Simulation summary

Calculations on SrCuGaSi2 (space group I-4m2) with DFT (r2SCAN) yield a first-neighbor distance r(Si–Si) of 2.39 Å, a shortest Cu–Si distance of 2.51 Å, a shortest Ga–Si distance of 2.51 Å and a shortest Sr–Si distance of 3.26 Å.
Calculations on TiFePdGa (space group F-43m) with DFT (r2SCAN) yield a real part of the relative permittivity at 633 nm of 7.3 and an Im(ε) at 633 nm of 20.
Calculations on Mg2MoO4 (space group P4_122) with r2SCAN+U yield a m* of holes parallel to the (001) plane of 49 m₀ and a mh* (∥ c) of 3.5 m₀.
With DFT (r2SCAN), we obtain for Ca2Ir5SnSi2 (space group P4/mbm) an average QTAIM atomic volume of Ca of 11.5 Å³, an average QTAIM atomic volume of Ir of 21.7 Å³, an average QTAIM atomic volume of Sn of 17.0 Å³ and an average QTAIM atomic volume of Si of 8.6 Å³.
With DFT (r2SCAN), we obtain for SrNi5Si2 (space group Immm) an absorption cross section per unit volume of a small sphere in water from 400 to 700 nm of 22 μm²/μm³ and an absorption cross section per unit volume of a small sphere in water from 700 to 1350 nm of 5.0 μm²/μm³.
With DFT (r2SCAN), we obtain for VPt2Zn (space group P4/mmm) a V 3d electron count per atom (filled states) of 3.8, a barycentre of the filled part of the V 3d band referenced to the Fermi energy of -2.01 eV, a Pt 5d electron count per atom (filled states) of 9.1, a barycentre of the filled part of the Pt 5d band referenced to the Fermi energy of -3.92 eV, a Zn 3d electron count per atom (filled states) of 10 and a barycentre of the filled part of the Zn 3d band referenced to the Fermi energy of -7.57 eV.
Calculations on CuFeBr2Cl2 (space group C2) with hybrid DFT (HSE06) yield a max abs(m) in Fe atomic spheres of 3.88 Bohr magnetons, a max abs(m) in Br atomic spheres of 0.14 Bohr magnetons and a max abs(m) in Cl atomic spheres of 0.13 Bohr magnetons.
Calculations on Sr2InSn (space group P4/mmm) with DFT (r2SCAN) yield a color coordinate L* of 80, an a* coordinate in CIELAB color space of 6, a CIE b* of 9 and a chroma in the CIE L*a*b* colour space of 11.
Calculations on Nb6PtSn (space group Pm-3) with DFT (r2SCAN) yield an average volume per atom of 18 Å3/atom.
With DFT (r2SCAN), we obtain for the 119Sn Mössbauer spectrum of Mg3In4Sn4 (space group C2/m) a mean isomer shift δ with respect to CaSnO3 or SnO2 of 2.41 mm/s.
Calculations on Rb2TiF5 (space group Immm) with hybrid DFT (HSE06) yield a max abs(m) in Ti atomic spheres of 0.72 Bohr magnetons.
With r2SCAN shifted to the HSE06 gap, we obtain for Ga(SH)S (space group Pna2_1) a na(589 nm) of 2.19, an index of refraction for b-polarized light (589 nm) of 2.21 and an index of refraction along c at a wavelength of 589 nm of 2.24.